Calculated properties

r2SCAN+U+rVV10 gives MoOF₂ [Cmcm] a density of 4.97 g/cm³ and an energy above competing phases of 104 meV/atom. r2SCAN+rVV10 gives ZnInNS [R3m] a density of 5.46 g/cm³, an energy above competing phases of 39 meV/atom and a cohesive energy of 3.57 eV/atom. r2SCAN gives W2MoB6 [Cmcm] a density of 10.23 g/cm³, an energy above competing phases of 35 meV/atom, a cohesive energy of 6.88 eV/atom and a states at Fermi level of 0.10 per eV per atom. r2SCAN+rVV10 predicts that Bi₂Te [P-3m1] has a density of 9.05 g/cm³, an energy above competing phases of 148 meV/atom, a cohesive energy of 2.54 eV/atom and a states at Fermi level of 0.61 per eV per atom.